With r2SCAN+rVV10, we obtain for SbTe4Ti in C2/m a ρλ along the worst axis of 38.7 ×10⁻¹⁶ Ω m².